With PBEsol with a finer k-mesh on r²SCAN+rVV10 geometries, we obtain for a w-Ga0.67Sc0.33N(0001) parallel-plate capacitor (CoAl(110) plates, shorted, V = 0) (thickness 8 cation layers, zigzag-chain ordering of the minority cation, CoAl in the CsCl structure strained to the film's in-plane lattice, single domain, abrupt interfaces) (remark: the same calculation in r2SCAN+rVV10 missed its lab check; the electrode is strained by up to 6.6%; includes any change in the interface's bonding) a change in the electron barrier on polarization switching (pointing away from the electrode minus toward it) of -0.65 eV.

Calculations on a short-circuited IrO2(100)/Hf0.5Zr0.5O2(001)/IrO2(100) capacitor with a polar Pca2_1 film and O-terminated electrodes (8 cation planes thick, ordered alloy, rutile IrO2 strained to fit the film, abrupt single-domain model, polarization counted from cubic fluorite, with 1/2 N added for each outermost cation at its top interface, at the top electrode) with LDA on r²SCAN+rVV10 geometries (remark: the same calculation in r2SCAN+rVV10 missed its lab check; an electrode reconstructed; includes any change in the interface's bonding) yield a change in the electron barrier on polarization switching (pointing away from the electrode minus toward it) of 0.21 eV.

Calculations on a shorted capacitor of tetragonal (P4mm) PbTiO3 (001) between VN(001) electrodes (16 cation planes thick, ending in TiO2 below and PbO above, rock-salt VN strained to fit the film, abrupt single-domain model, at the top electrode) with RPBE on r²SCAN+rVV10 geometries (remark: the same calculation in r2SCAN+rVV10 missed its lab check; the electrode is strained by up to 5.3%; sensitive to spin; carriers spilled into the film in r2SCAN+rVV10, so barriers and fields reflect a pinned band edge, not the interface; electrons in the film probably pin an interface's barrier; sensitive to the k-mesh; includes any change in the interface's bonding) yield a change in the electron barrier on polarization switching (pointing away from the electrode minus toward it) of -0.05 eV.

Calculations on a slab of hexagonal wurtzite Al0.75Y0.25N(0001) in contact on both sides with the Zr-terminated surface of short-circuited ZrB2(0001) electrodes (thickness 8 cation layers, zigzag-chain ordering of the minority cation, ZrB2 in the AlB2 structure strained to the film's in-plane lattice, single domain, abrupt interfaces) with TASK on r²SCAN+rVV10 geometries (remark: the same calculation in r2SCAN+rVV10 missed its lab check; the electrode is strained by up to 5.6%; carriers spilled into the film in r2SCAN+rVV10, so barriers and fields reflect a pinned band edge, not the interface; includes any change in the interface's bonding) yield a change in the electron barrier on polarization switching (pointing away from the electrode minus toward it) of -2.57 eV.

Calculations on a shorted capacitor of polar (Pca21) Hf0.5Zr0.5O2 (001) between Ti-ended TiN(111) electrodes (8 cation planes thick, ordered alloy, rock-salt TiN strained to fit the film, single domain, polarization counted from cubic fluorite, with Ga in place of all the outermost cations and 1/2 O removed for each outermost cation at its top interface, at the top electrode) with LDA on r²SCAN+rVV10 geometries (remark: the same calculation in r2SCAN+rVV10 missed its lab check; an interface reacted; includes any change in the interface's bonding) yield a change in the electron barrier on polarization switching (pointing away from the electrode minus toward it) of 0.56 eV.

Calculations on a wurtzite Al0.67Sc0.33N(0001) film sandwiched between two Mo(110) electrodes under short-circuit boundary conditions (8 cation planes thick, ordered alloy with zigzag chains of the rarer cation, bcc Mo strained to fit the film, single domain, with Y in place of all the outermost cations at its top interface, at the bottom electrode) with RPBE on r²SCAN+rVV10 geometries (remark: the same calculation in r2SCAN+rVV10 missed its lab check; an interface reacted; carriers spilled into the film in r2SCAN+rVV10, so barriers and fields reflect a pinned band edge, not the interface; includes any change in the interface's bonding) yield a change in the electron barrier on polarization switching (pointing away from the electrode minus toward it) of -0.52 eV.

Calculations on a short-circuited Rh(111)/Hf0.5Zr0.5O2(111)/Rh(111) capacitor with the film in the ferroelectric Pca2_1 phase (6 cation planes thick, ordered alloy, fcc Rh strained to fit the film, abrupt single-domain model, polarization counted from cubic fluorite, with 1 O added for each outermost cation at its top interface, at the bottom electrode) with r²SCAN+rVV10 (remark: this method missed its lab check; includes any change in the interface's bonding) yield a change in the electron barrier on polarization switching (pointing away from the electrode minus toward it) of 0.01 eV and an effective screening length of 0.001 Å.

With PBEsol with a finer k-mesh on r²SCAN+rVV10 geometries, we obtain for a shorted capacitor of polar (Pca21) Hf0.5Zr0.5O2 (001) on Ti-ended TiN(111) and under Mo(110) (8 cation planes thick, ordered alloy, rock-salt TiN and bcc Mo strained to fit the film, abrupt single-domain model, polarization counted from cubic fluorite, at the top electrode) (remark: the same calculation in r2SCAN+rVV10 missed its lab check; includes any change in the interface's bonding) a change in the electron barrier on polarization switching (pointing away from the electrode minus toward it) of -0.13 eV.